Computed values

At the SCAN level, SiC<sub>7</sub> (Cm) shows a calculated smallest valence-to-conduction band gap at the same k-point of 3.387 eV.